Computed values

* c-Si, Ag substitutional, charge -1, spin 1, about C3v symmetry, nucleus: Si with 4 Si at 2.35 to 2.36 Å, 6.02 Å from the atom with the most spin, mean of 3 alike: HSE06 (remark: the ground state is unsure; the isotropic part lacks core polarization) isotropic ²⁹Si hyperfine parameter A_iso -7.48 MHz, A_dip(²⁹Si) (A∥ = A_iso + 2A_dip) -1.38 MHz